Relaxed structures from a DFT study of Ir(MeCp)(cod) adsorbed on Ir(211) precovered with 1.1 (MeCp) per nm²

They can include metastable forms and reference structures, such as a clean host or a free molecule. Learned potentials proposed many of the starting structures, and made any amorphous part.

A slab (C26H33Ir121), relaxed in rev-vdW-DF2 with the first 60 atoms held:
180
Lattice="13.643 0 0 -2.7286 13.3674 0 0 0 27.5" pbc="T T F"
Ir 6.822 0 6
Ir -0.273 1.337 6
Ir 6.276 2.674 6
Ir -0.819 4.01 6
Ir 5.73 5.347 6
Ir -1.364 6.684 6
Ir 5.184 8.02 6
Ir -1.91 9.357 6
Ir 4.639 10.694 6
Ir -2.456 12.031 6
Ir 2.183 0.446 6.788
Ir 8.732 1.782 6.788
Ir 1.637 3.119 6.788
Ir 8.186 4.456 6.788
Ir 1.091 5.792 6.788
Ir 7.64 7.129 6.788
Ir 0.546 8.466 6.788
Ir 7.094 9.803 6.788
Ir 0 11.139 6.788
Ir 6.549 12.476 6.788
Ir 11.187 0.891 7.575
Ir 4.093 2.228 7.575
Ir 10.642 3.565 7.575
Ir 3.547 4.901 7.575
Ir 10.096 6.238 7.575
Ir 3.002 7.575 7.575
Ir 9.55 8.912 7.575
Ir 2.456 10.248 7.575
Ir 9.004 11.585 7.575
Ir 1.91 12.922 7.575
Ir 0 0 8.363
Ir 6.549 1.337 8.363
Ir -0.546 2.674 8.363
Ir 6.003 4.01 8.363
Ir -1.091 5.347 8.363
Ir 5.457 6.684 8.363
Ir -1.637 8.02 8.363
Ir 4.912 9.357 8.363
Ir -2.183 10.694 8.363
Ir 4.366 12.031 8.363
Ir 9.004 0.446 9.151
Ir 1.91 1.782 9.151
Ir 8.459 3.119 9.151
Ir 1.364 4.456 9.151
Ir 7.913 5.792 9.151
Ir 0.819 7.129 9.151
Ir 7.367 8.466 9.151
Ir 0.273 9.803 9.151
Ir 6.822 11.139 9.151
Ir -0.273 12.476 9.151
Ir 4.366 0.891 9.938
Ir 10.914 2.228 9.938
Ir 3.82 3.565 9.938
Ir 10.369 4.901 9.938
Ir 3.274 6.238 9.938
Ir 9.823 7.575 9.938
Ir 2.729 8.912 9.938
Ir 9.277 10.248 9.938
Ir 2.183 11.585 9.938
Ir 8.732 12.922 9.938
Ir 13.349 1.328 10.721
Ir 6.25 2.668 10.724
Ir 12.796 4.003 10.724
Ir 5.707 5.34 10.712
Ir 12.248 6.689 10.722
Ir 5.166 8.004 10.701
Ir 11.708 9.358 10.725
Ir 4.611 10.68 10.725
Ir 11.171 12.032 10.724
Ir 4.068 13.365 10.711
Ir 8.713 1.779 11.447
Ir 2.153 0.447 11.486
Ir 1.611 3.102 11.479
Ir 8.169 4.458 11.451
Ir 1.061 5.787 11.455
Ir 7.612 7.118 11.458
Ir 0.519 8.466 11.456
Ir 7.056 9.789 11.482
Ir -0.026 11.142 11.465
Ir 6.517 12.453 11.476
Ir 11.186 0.906 12.292
Ir 4.091 2.227 12.28
Ir 10.644 3.576 12.285
Ir 3.561 4.88 12.277
Ir 10.096 6.249 12.315
Ir 3.003 7.579 12.259
Ir 9.546 8.915 12.28
Ir 2.446 10.264 12.274
Ir 9.005 11.571 12.276
Ir 1.916 12.936 12.301
Ir 6.556 1.338 13.128
Ir 13.094 2.672 13.111
Ir 6.008 4.006 13.135
Ir 12.539 5.358 13.108
Ir 5.445 6.669 13.107
Ir -1.638 8.034 13.143
Ir 4.908 9.322 13.132
Ir -2.177 10.683 13.142
Ir 4.377 12.046 13.139
Ir 10.912 13.359 13.141
Ir 1.315 4.492 13.75
Ir 8.977 0.47 13.782
Ir 8.404 3.106 13.755
Ir 7.883 5.767 13.764
Ir 0.787 7.132 13.773
Ir 7.328 8.434 13.808
Ir 0.277 9.791 13.791
Ir 6.753 11.162 13.813
Ir -0.288 12.434 13.774
Ir 1.847 1.784 13.905
Ir 3.174 6.23 14.479
Ir 2.208 11.537 14.546
Ir 8.634 12.924 14.487
Ir 4.281 0.874 14.553
Ir 10.879 2.22 14.579
Ir 3.712 3.601 14.568
Ir 10.318 4.897 14.573
Ir 9.693 7.58 14.577
Ir 2.685 8.859 14.609
Ir 9.145 10.297 14.582
Ir 4.696 10.427 15.539
C 7.102 8.309 15.909
C 2.038 1.859 16.082
H 6.398 7.499 16.136
H 2.881 12.62 16.136
C 8.547 8.044 16.322
C 3.126 0.868 16.362
C 11.779 3.048 16.377
C 2.654 3.197 16.413
C 11.457 4.501 16.378
C 6.72 9.692 16.408
H 1.046 1.64 16.501
H 12.789 2.672 16.535
H 0.923 4.5 16.504
H 12.209 5.272 16.548
C 8.078 10.4 16.479
C 9.105 9.386 16.594
C 4.357 1.563 16.65
C 4.066 3.006 16.658
C 10.057 4.621 16.741
C 2.683 8.723 16.742
C 3.164 11.641 16.655
H 0.153 13.23 16.706
C 10.571 2.341 16.759
H 7.409 3.728 16.844
H 0.685 9.528 16.804
H 7.558 12.478 16.774
H 7.811 1.99 16.912
C 9.514 3.3 16.904
H 2.442 7.659 16.925
H 4.721 8.16 16.927
H 5.062 12.695 16.971
C 1.834 4.267 17.079
H 8.715 7.256 17.073
C 4.101 9.048 17.102
H 5.207 1.143 17.191
H 10.518 1.333 17.169
H 4.694 3.728 17.184
H 2.405 5.202 17.189
H 9.576 5.505 17.152
H 10.032 9.531 17.156
C 8.203 11.7 17.229
C 4.525 11.76 17.181
H 9.244 12.058 17.244
C 8.105 2.988 17.269
H 1.145 11.705 17.342
C 1.62 9.605 17.379
H 6.399 9.617 17.46
C 2.035 11.089 17.531
H 1.529 3.923 18.086
H 7.874 11.579 18.279
H 7.992 3.006 18.369
H 1.387 9.212 18.388
C 4.366 9.627 18.521
C 4.789 11.117 18.525
H 2.306 11.28 18.584
H 5.859 11.215 18.757
H 5.15 9.024 19.005
H 3.468 9.486 19.141
H 4.263 11.672 19.325

A slab (C26H33Ir121), relaxed in rev-vdW-DF2 with the first 60 atoms held:
180
Lattice="13.643 0 0 -2.7286 13.3674 0 0 0 27.5" pbc="T T F"
Ir 6.822 0 6
Ir -0.273 1.337 6
Ir 6.276 2.674 6
Ir -0.819 4.01 6
Ir 5.73 5.347 6
Ir -1.364 6.684 6
Ir 5.184 8.02 6
Ir -1.91 9.357 6
Ir 4.639 10.694 6
Ir -2.456 12.031 6
Ir 2.183 0.446 6.788
Ir 8.732 1.782 6.788
Ir 1.637 3.119 6.788
Ir 8.186 4.456 6.788
Ir 1.091 5.792 6.788
Ir 7.64 7.129 6.788
Ir 0.546 8.466 6.788
Ir 7.094 9.803 6.788
Ir 0 11.139 6.788
Ir 6.549 12.476 6.788
Ir 11.187 0.891 7.575
Ir 4.093 2.228 7.575
Ir 10.642 3.565 7.575
Ir 3.547 4.901 7.575
Ir 10.096 6.238 7.575
Ir 3.002 7.575 7.575
Ir 9.55 8.912 7.575
Ir 2.456 10.248 7.575
Ir 9.004 11.585 7.575
Ir 1.91 12.922 7.575
Ir 0 0 8.363
Ir 6.549 1.337 8.363
Ir -0.546 2.674 8.363
Ir 6.003 4.01 8.363
Ir -1.091 5.347 8.363
Ir 5.457 6.684 8.363
Ir -1.637 8.02 8.363
Ir 4.912 9.357 8.363
Ir -2.183 10.694 8.363
Ir 4.366 12.031 8.363
Ir 9.004 0.446 9.151
Ir 1.91 1.782 9.151
Ir 8.459 3.119 9.151
Ir 1.364 4.456 9.151
Ir 7.913 5.792 9.151
Ir 0.819 7.129 9.151
Ir 7.367 8.466 9.151
Ir 0.273 9.803 9.151
Ir 6.822 11.139 9.151
Ir -0.273 12.476 9.151
Ir 4.366 0.891 9.938
Ir 10.914 2.228 9.938
Ir 3.82 3.565 9.938
Ir 10.369 4.901 9.938
Ir 3.274 6.238 9.938
Ir 9.823 7.575 9.938
Ir 2.729 8.912 9.938
Ir 9.277 10.248 9.938
Ir 2.183 11.585 9.938
Ir 8.732 12.922 9.938
Ir 6.795 0 10.714
Ir 13.346 1.33 10.721
Ir 6.256 2.668 10.719
Ir 12.796 4.008 10.723
Ir 5.704 5.339 10.717
Ir 12.252 6.687 10.727
Ir 5.163 8.005 10.7
Ir 11.709 9.357 10.726
Ir 4.609 10.68 10.724
Ir 11.17 12.028 10.718
Ir 2.158 0.436 11.46
Ir 8.71 1.792 11.471
Ir 1.614 3.115 11.452
Ir 8.166 4.444 11.48
Ir 1.068 5.792 11.451
Ir 7.613 7.112 11.461
Ir 0.518 8.465 11.461
Ir 7.056 9.787 11.478
Ir -0.023 11.139 11.467
Ir 6.514 12.459 11.479
Ir 11.193 0.907 12.277
Ir 4.095 2.227 12.277
Ir 10.642 3.576 12.274
Ir 3.549 4.872 12.301
Ir 10.104 6.25 12.306
Ir 3 7.577 12.264
Ir 9.549 8.921 12.277
Ir 2.441 10.268 12.278
Ir 9.005 11.571 12.269
Ir 1.91 12.941 12.315
Ir 6.555 1.341 13.108
Ir -0.539 2.686 13.133
Ir 6.001 4.001 13.102
Ir 12.542 5.35 13.124
Ir 5.44 6.677 13.111
Ir -1.638 8.032 13.145
Ir 4.905 9.321 13.129
Ir -2.172 10.689 13.14
Ir 4.372 12.038 13.138
Ir -2.724 13.361 13.145
Ir 1.854 1.768 13.745
Ir 8.976 0.443 13.764
Ir 1.319 4.477 13.769
Ir 7.872 5.79 13.75
Ir 0.783 7.129 13.777
Ir 7.325 8.438 13.81
Ir 0.276 9.801 13.793
Ir 6.751 11.157 13.812
Ir -0.287 12.464 13.793
Ir 8.408 3.098 13.943
Ir 10.869 2.185 14.549
Ir 10.285 4.91 14.548
Ir 3.159 6.235 14.486
Ir 8.647 12.917 14.476
Ir 4.314 0.928 14.582
Ir 3.727 3.595 14.623
Ir 9.695 7.591 14.568
Ir 2.682 8.863 14.61
Ir 9.148 10.299 14.58
Ir 2.199 11.548 14.552
Ir 4.688 10.433 15.539
C 7.105 8.316 15.913
C 8.695 3.133 16.125
H 6.4 7.507 16.143
H 2.825 12.617 16.117
C 5.106 3.289 16.334
H 5.998 3.911 16.326
C 8.553 8.052 16.321
C 5.124 1.803 16.39
C 9.813 2.17 16.402
C 9.305 4.477 16.398
C 6.721 9.701 16.411
H 0.92 1.864 16.508
C 8.081 10.408 16.48
C 3.747 1.387 16.603
H 7.728 2.907 16.587
C 11.036 2.901 16.622
C 10.726 4.349 16.642
C 9.11 9.395 16.592
C 3.124 11.638 16.64
H 6.006 1.263 16.743
C 2.929 2.628 16.68
C 2.679 8.723 16.743
H 9.617 1.173 16.796
C 3.81 3.755 16.763
H 8.701 5.301 16.78
H 0.667 9.489 16.809
H 7.595 12.498 16.757
H 1.019 3.605 16.87
H -1.02 5.325 16.945
H 2.448 7.656 16.922
H 4.722 8.178 16.944
H 5.009 12.718 16.953
H 11.925 2.498 17.112
C 1.486 2.628 17.063
H 8.738 7.265 17.07
C 4.093 9.062 17.109
H 3.434 0.5 17.158
H 3.559 4.74 17.156
H 10.037 9.542 17.151
C 8.213 11.707 17.227
C 4.483 11.778 17.166
H 11.217 6.354 17.276
H 1.091 11.684 17.279
H 9.259 12.048 17.265
C 11.605 5.33 17.363
C 1.604 9.592 17.377
H 6.398 9.631 17.463
C 1.987 11.087 17.507
H 1.398 2.401 18.142
H 7.856 11.598 18.269
H 11.674 5.066 18.435
H 1.385 9.206 18.392
C 4.345 9.656 18.523
C 4.753 11.151 18.516
H 2.237 11.305 18.56
H 5.822 11.261 18.745
H 5.132 9.066 19.018
H 3.445 9.512 19.14
H 4.222 11.706 19.313

A slab (C26H33Ir121), relaxed in rev-vdW-DF2 with the first 60 atoms held:
180
Lattice="13.643 0 0 -2.7286 13.3674 0 0 0 27.5" pbc="T T F"
Ir 6.822 0 6
Ir -0.273 1.337 6
Ir 6.276 2.674 6
Ir -0.819 4.01 6
Ir 5.73 5.347 6
Ir -1.364 6.684 6
Ir 5.184 8.02 6
Ir -1.91 9.357 6
Ir 4.639 10.694 6
Ir -2.456 12.031 6
Ir 2.183 0.446 6.788
Ir 8.732 1.782 6.788
Ir 1.637 3.119 6.788
Ir 8.186 4.456 6.788
Ir 1.091 5.792 6.788
Ir 7.64 7.129 6.788
Ir 0.546 8.466 6.788
Ir 7.094 9.803 6.788
Ir 0 11.139 6.788
Ir 6.549 12.476 6.788
Ir 11.187 0.891 7.575
Ir 4.093 2.228 7.575
Ir 10.642 3.565 7.575
Ir 3.547 4.901 7.575
Ir 10.096 6.238 7.575
Ir 3.002 7.575 7.575
Ir 9.55 8.912 7.575
Ir 2.456 10.248 7.575
Ir 9.004 11.585 7.575
Ir 1.91 12.922 7.575
Ir 0 0 8.363
Ir 6.549 1.337 8.363
Ir -0.546 2.674 8.363
Ir 6.003 4.01 8.363
Ir -1.091 5.347 8.363
Ir 5.457 6.684 8.363
Ir -1.637 8.02 8.363
Ir 4.912 9.357 8.363
Ir -2.183 10.694 8.363
Ir 4.366 12.031 8.363
Ir 9.004 0.446 9.151
Ir 1.91 1.782 9.151
Ir 8.459 3.119 9.151
Ir 1.364 4.456 9.151
Ir 7.913 5.792 9.151
Ir 0.819 7.129 9.151
Ir 7.367 8.466 9.151
Ir 0.273 9.803 9.151
Ir 6.822 11.139 9.151
Ir -0.273 12.476 9.151
Ir 4.366 0.891 9.938
Ir 10.914 2.228 9.938
Ir 3.82 3.565 9.938
Ir 10.369 4.901 9.938
Ir 3.274 6.238 9.938
Ir 9.823 7.575 9.938
Ir 2.729 8.912 9.938
Ir 9.277 10.248 9.938
Ir 2.183 11.585 9.938
Ir 8.732 12.922 9.938
Ir 13.344 1.329 10.719
Ir 6.25 2.663 10.718
Ir 12.796 4.014 10.722
Ir 5.709 5.348 10.716
Ir 12.257 6.682 10.725
Ir 5.165 8.017 10.724
Ir 11.707 9.35 10.732
Ir 4.618 10.684 10.721
Ir 11.158 12.025 10.723
Ir 4.071 13.365 10.72
Ir 6.524 12.454 11.448
Ir 2.153 0.439 11.451
Ir 8.704 1.769 11.471
Ir 1.604 3.119 11.458
Ir 8.159 4.446 11.47
Ir 1.056 5.8 11.482
Ir 7.62 7.137 11.472
Ir 0.525 8.45 11.478
Ir 7.079 9.796 11.479
Ir -0.025 11.126 11.453
Ir 11.17 0.884 12.285
Ir 4.099 2.229 12.261
Ir 10.633 3.545 12.281
Ir 3.552 4.92 12.275
Ir 10.102 6.255 12.284
Ir 3.005 7.574 12.284
Ir 9.55 8.924 12.29
Ir 2.475 10.227 12.282
Ir 9.009 11.591 12.327
Ir 1.919 12.918 12.255
Ir -0.539 2.668 13.097
Ir 5.992 4.02 13.105
Ir 12.548 5.353 13.148
Ir 5.453 6.69 13.123
Ir -1.635 8.026 13.135
Ir 4.911 9.352 13.124
Ir -2.184 10.706 13.138
Ir 4.366 12.033 13.124
Ir -2.728 13.365 13.12
Ir 6.519 1.344 13.184
Ir 8.944 0.439 13.82
Ir 1.892 1.764 13.785
Ir 8.399 3.125 13.821
Ir 1.337 4.412 13.758
Ir 7.882 5.754 13.756
Ir 0.233 9.831 13.757
Ir 6.772 11.167 13.76
Ir -0.293 12.487 13.784
Ir 0.766 7.127 13.92
Ir 7.303 8.431 13.893
Ir 3.723 3.531 14.486
Ir 10.274 4.893 14.494
Ir 3.204 6.182 14.549
Ir 2.086 11.578 14.484
Ir 4.295 0.87 14.554
Ir 10.939 2.301 14.576
Ir 9.742 7.52 14.568
Ir 2.636 8.94 14.572
Ir 9.164 10.235 14.564
Ir 8.629 12.946 14.576
Ir 8.171 1.619 16.01
H 5.375 3.67 15.966
H 3.985 12.831 16.028
C 1.012 7.165 16.11
C 7.462 8.41 16.061
C 12.18 1.738 16.311
H 13.103 2.322 16.322
C 8.025 9.765 16.344
C 12.176 0.266 16.398
C 2.1 6.168 16.385
C 8.593 7.475 16.384
C 1.636 8.503 16.432
C 5.145 0.854 16.495
H 0.016 6.956 16.521
H 6.464 8.172 16.451
C 3.34 6.862 16.633
C 3.053 8.307 16.642
H -0.095 9.804 16.57
C 6.588 0.371 16.652
C 10.909 2.261 16.749
H 1.878 5.161 16.74
C 9.788 8.225 16.69
C 9.428 9.662 16.659
H 7.368 10.577 16.652
H 10.341 13.066 16.671
C 8.073 13.238 16.655
H 7.611 4.134 16.815
H 8.41 6.465 16.756
H 4.521 0.011 16.871
C 9.995 1.095 17.043
C 5.618 3.316 17.008
C 7.111 3.201 17.115
H 11.704 4.214 17.13
H 4.21 6.432 17.132
C 0.833 9.574 17.119
H 3.714 2.332 17.159
H 9.932 4.157 17.243
H 11.88 8.241 17.18
H 3.695 9.028 17.154
H 10.008 10.407 17.21
H 1.407 10.51 17.205
H 7.828 12.303 17.158
C 4.778 2.086 17.322
H 11.101 6.65 17.359
C 10.855 3.593 17.455
C 10.957 7.732 17.488
H 5.305 4.157 17.659
C 7.835 2.403 18.037
C 6.941 0.045 18.116
H 9.723 1.004 18.108
H 0.561 9.237 18.137
H 5.087 12.741 18.108
H 4.857 1.835 18.395
H 8.752 2.856 18.414
H 10.934 3.461 18.552
H 10.8 7.941 18.563
H 3.388 12.843 18.586
C 7.288 1.305 18.935
H 6.424 1.667 19.514
H 8.055 1.054 19.685

A slab (C26H33Ir121), relaxed in rev-vdW-DF2 with the first 60 atoms held:
180
Lattice="13.643 0 0 -2.7286 13.3674 0 0 0 35" pbc="T T F"
Ir 6.822 0 6
Ir -0.273 1.337 6
Ir 6.276 2.674 6
Ir -0.819 4.01 6
Ir 5.73 5.347 6
Ir -1.364 6.684 6
Ir 5.184 8.02 6
Ir -1.91 9.357 6
Ir 4.639 10.694 6
Ir -2.456 12.031 6
Ir 2.183 0.446 6.788
Ir 8.732 1.782 6.788
Ir 1.637 3.119 6.788
Ir 8.186 4.456 6.788
Ir 1.091 5.792 6.788
Ir 7.64 7.129 6.788
Ir 0.546 8.466 6.788
Ir 7.094 9.803 6.788
Ir 0 11.139 6.788
Ir 6.549 12.476 6.788
Ir 11.187 0.891 7.575
Ir 4.093 2.228 7.575
Ir 10.642 3.565 7.575
Ir 3.547 4.901 7.575
Ir 10.096 6.238 7.575
Ir 3.002 7.575 7.575
Ir 9.55 8.912 7.575
Ir 2.456 10.248 7.575
Ir 9.004 11.585 7.575
Ir 1.91 12.922 7.575
Ir 0 0 8.363
Ir 6.549 1.337 8.363
Ir -0.546 2.674 8.363
Ir 6.003 4.01 8.363
Ir -1.091 5.347 8.363
Ir 5.457 6.684 8.363
Ir -1.637 8.02 8.363
Ir 4.912 9.357 8.363
Ir -2.183 10.694 8.363
Ir 4.366 12.031 8.363
Ir 9.004 0.446 9.151
Ir 1.91 1.782 9.151
Ir 8.459 3.119 9.151
Ir 1.364 4.456 9.151
Ir 7.913 5.792 9.151
Ir 0.819 7.129 9.151
Ir 7.367 8.466 9.151
Ir 0.273 9.803 9.151
Ir 6.822 11.139 9.151
Ir -0.273 12.476 9.151
Ir 4.366 0.891 9.938
Ir 10.914 2.228 9.938
Ir 3.82 3.565 9.938
Ir 10.369 4.901 9.938
Ir 3.274 6.238 9.938
Ir 9.823 7.575 9.938
Ir 2.729 8.912 9.938
Ir 9.277 10.248 9.938
Ir 2.183 11.585 9.938
Ir 8.732 12.922 9.938
Ir 13.345 1.337 10.732
Ir 6.254 2.663 10.726
Ir 12.804 4.006 10.727
Ir 5.703 5.343 10.725
Ir 12.256 6.673 10.724
Ir 5.159 8.014 10.721
Ir 11.707 9.354 10.716
Ir 4.614 10.695 10.724
Ir 11.162 12.025 10.72
Ir 4.073 13.365 10.722
Ir 7.612 7.121 11.446
Ir -0.034 11.134 11.449
Ir 2.155 0.449 11.453
Ir 8.705 1.766 11.48
Ir 1.612 3.125 11.479
Ir 8.161 4.441 11.452
Ir 1.062 5.774 11.48
Ir 0.513 8.451 11.456
Ir 7.056 9.803 11.455
Ir 6.517 12.482 11.481
Ir 11.189 0.893 12.286
Ir 4.098 2.252 12.285
Ir 10.656 3.543 12.288
Ir 3.546 4.903 12.283
Ir 10.101 6.23 12.257
Ir 3.011 7.554 12.28
Ir 9.549 8.921 12.252
Ir 2.461 10.239 12.254
Ir 9.006 11.609 12.279
Ir 1.913 12.932 12.257
Ir 6.54 1.34 13.144
Ir -0.541 2.67 13.136
Ir 6 4.021 13.132
Ir 12.545 5.338 13.144
Ir 5.459 6.681 13.134
Ir 11.988 8.024 13.136
Ir 4.898 9.344 13.14
Ir 11.447 10.697 13.144
Ir 4.353 12.031 13.142
Ir 10.913 13.365 13.133
Ir 1.892 1.737 13.764
Ir 8.42 3.153 13.764
Ir 7.886 5.797 13.777
Ir 0.773 7.162 13.763
Ir 7.338 8.45 13.775
Ir 0.237 9.804 13.775
Ir 6.793 11.093 13.762
Ir -0.302 12.459 13.778
Ir 8.949 0.433 13.905
Ir 1.312 4.442 13.913
Ir 4.275 0.823 14.5
Ir 10.259 4.928 14.501
Ir 9.721 7.557 14.496
Ir 2.614 8.937 14.495
Ir 9.183 10.182 14.494
Ir 2.075 11.562 14.497
Ir 10.818 2.25 14.563
Ir 3.743 3.511 14.554
Ir 3.18 6.263 14.555
Ir 8.647 12.864 14.552
C 9.147 0.46 16.091
C 1.531 4.477 16.1
C 9.762 1.797 16.386
C 2.639 3.506 16.396
C 2.142 5.818 16.388
C 7.522 12.851 16.386
H 8.145 0.248 16.484
H 0.531 4.266 16.497
C 11.168 1.633 16.649
C 3.551 5.66 16.64
C 11.482 0.187 16.665
H 9.164 2.636 16.746
C 3.87 4.216 16.662
H 1.542 6.655 16.748
H 7.31 11.843 16.748
H 2.435 2.499 16.767
H 13.604 0.088 17.03
H 5.997 4.12 16.984
H 4.184 6.394 17.143
H 11.795 2.36 17.168
H 5.139 2.592 17.306
H 10.016 11.924 17.304
C 5.07 3.686 17.39
C 9.94 13.015 17.408
H 5.013 3.953 18.46
H 9.858 13.261 18.483
H 4.555 0.56 19.883
H 1.403 10.877 20.148
H 3.803 12.637 20.341
H 4.383 2.827 20.456
C 5.094 0.82 20.803
C 6.276 0.038 21.082
H 8.069 1.265 21.222
C 4.961 2.285 21.219
H 5.956 2.759 21.236
C 1.246 11.01 21.216
H -0.764 12.038 21.315
C 7.476 0.567 21.846
C 0.092 11.612 21.829
H 3.035 9.963 22.126
H 5.406 13.075 22.057
C 2.101 10.503 22.264
Ir 1.967 12.769 22.326
H 3.18 2.525 22.423
C 4.265 2.416 22.584
H 6.939 2.306 23.059
H 4.591 3.332 23.115
C 7.062 1.218 23.176
C 0.289 11.542 23.241
C 4.474 1.184 23.446
C 1.52 10.845 23.518
C 5.768 0.603 23.71
H 7.862 1.086 23.92
H -0.386 11.934 23.999
H 3.72 1.073 24.236
H 5.875 0.086 24.672
H 3.141 10.406 24.864
C 2.046 10.498 24.874
H 1.629 9.539 25.221
H 1.773 11.264 25.615
